Simulation summary

| Compound | Space group | Method | Remark | Result |
|---|---|---|---|---|
| ReMg2Li3O6 | C2/m, #12 | r²SCAN | - | me* 8.00 m_0 |
| In3Rh2Ti3 | P-62m, #189 | r²SCAN | - | absorptive part of the interband relative permittivity at 0.5 eV 68; absorptive part of the interband relative permittivity at 0.75 eV 56; absorptive part of the interband relative permittivity at 1 eV 53; absorptive part of the interband relative permittivity at 1.25 eV 44; absorptive part of the interband relative permittivity at 1.5 eV 34; absorptive part of the interband relative permittivity at 2 eV 20 |
| GaMgLa4 | Pm, #6 | r²SCAN | - | elastic stiffness constant C11 45.6 GPa; elastic stiffness constant C12 27.0 GPa; elastic stiffness constant C13 24.5 GPa; elastic stiffness constant C22 62.7 GPa; elastic stiffness constant C23 25.2 GPa; elastic stiffness constant C33 59.8 GPa |
| Sn3In2ZnAu4 | P3m1, #156 | r²SCAN | metallic, and in good metals electrons carry most of the heat | ratio of bulk modulus to shear modulus 4.19; longitudinal sound velocity vL 3.16 km/s; transverse acoustic velocity 1.35 km/s; mean acoustic wave velocity 1.52 km/s; ΘD 160 K; minimal lattice thermal conductivity (k_min) 0.41 W/(m·K) |
| BiDyNa2Se4 | P2/m, #10 | r2SCAN+rVV10 | 4f levels left out | calculated band gap 2.05 eV |
| AlPt4Eu2Si3 | P-4m2, #115 | r²SCAN | - | average QTAIM atomic volume of Eu 17.8 Å³; average QTAIM atomic volume of Pt 24.9 Å³; average QTAIM atomic volume of Al 6.6 Å³; average QTAIM atomic volume of Si 12.9 Å³ |
| Mg4ScLa | F-43m, #216 | r²SCAN | - | heat of formation -0.06 eV/atom |
| Ga4PtRh5 | P4/mmm, #123 | r²SCAN | - | electronic density of states N(EF) with SO coupling 0.64 per eV per atom |